Calculated properties

Q: What does r²SCAN+rVV10 give for PbSe (110) on InAs (110), lattice match 3?
A: The ideal work of separation is 0.535 J m-2, the d_min (film–substrate) is 2.43 angstrom and the interface dipole is -0.516 eV.

Task: estimate the r²SCAN+rVV10 result for Te3SeO8 (001) on HfS2 (0001).
Answer: ideal work of separation 0.218 J m-2, d_min (film–substrate) 3.11 angstrom and interface dipole -0.00566 eV

Q: What does r²SCAN+rVV10 give for Al2TiO5 (010) on t-ZrO2 (101)?
A: The ideal work of separation is 1.71 J m-2, the d_min (film–substrate) is 1.82 angstrom and the interface dipole is 0.822 eV.

Q: What does r²SCAN+rVV10 give for BaMoO3 (100) on Ti2AlC (0001)?
A: The ideal work of separation is 3.64 J m-2, the d_min (film–substrate) is 2.04 angstrom and the contact potential difference Φ(BaMoO3) − Φ(Ti2AlC) is -1.57 eV.

Q: What does r²SCAN+rVV10 give for Pb(111) on Ti-ended CaTiO3(010) (orthorhombic perovskite structure) (remark: this method failed a lab check: a work of adhesion's change between two substrates)?
A: The ideal work of separation is 0.550 J m-2, the work of adhesion (capped at twice the metal surface energy) is 0.551 J m-2 and the equilibrium wetting angle θeq is 79.4 deg.

Task: estimate the r²SCAN+rVV10 result for Cr3Si (100) on AlInAs2 (100) [zincblende (110)] (remark: this method failed a lab check: work of separation).
Answer: ideal work of separation 2.39 J m-2

Task: estimate the r²SCAN+rVV10 result for P-3m1 La2O3(01-11) on I-42m Cu2ZnGeS4(001).
Answer: ideal work of separation 0.783 J m-2, d_min (film–substrate) 1.93 angstrom and interface dipole -1.40 eV

Task: estimate the r²SCAN+rVV10 result for Sm2O2S (01-11) on Bi2SiO5 (100).
Answer: ideal work of separation 1.30 J m-2, d_min (film–substrate) 2.25 angstrom and interface dipole -0.399 eV

Task: estimate the r²SCAN+rVV10 result for NaErS2 (0001) on ZnO (0001)A.
Answer: ideal work of separation 1.51 J m-2, d_min (film–substrate) 2.13 angstrom and interface dipole -2.97 eV

Task: estimate the r²SCAN+rVV10 result for CuMnAs (001) on CuInTe2 (001) (remark: this method failed a lab check: work of separation).
Answer: ideal work of separation 1.99 J m-2

Q: What does r²SCAN+rVV10 give for Cd (0001) on Na2O (111), lattice match 2 (remark: this method failed a lab check: work of separation)?
A: The ideal work of separation is 0.486 J m-2.

Task: estimate the r²SCAN+rVV10 result for Fm-3m Ni(110) on P42/nmc HfO2(001), fit 2 (remark: this method failed a lab check: work of separation).
Answer: ideal work of separation 1.68 J m-2

Q: What does r²SCAN+rVV10 give for P63/mmc Ta2AlC(0001) on Fm-3m CaS(100) (remark: this method failed a lab check: work of separation)?
A: The ideal work of separation is 1.33 J m-2.

Task: estimate the r²SCAN+rVV10 result for Pt (111) on PtSi (011), lattice match 2.
Answer: ideal work of separation 3.55 J m-2, d_min (film–substrate) 2.23 angstrom and contact potential difference Φ(Pt) − Φ(PtSi) 0.867 eV

Task: estimate the r²SCAN+rVV10 result for Ca3SnO (110) on SrTe (100), lattice match 2.
Answer: ideal work of separation 0.565 J m-2, d_min (film–substrate) 3.01 angstrom and interface dipole -0.221 eV

Task: estimate the r²SCAN+rVV10 result for IrF3 (11-20) on TiO2 (100) [P4_2/mnm].
Answer: ideal work of separation 2.66 J m-2, d_min (film–substrate) 1.98 angstrom and interface dipole 1.03 eV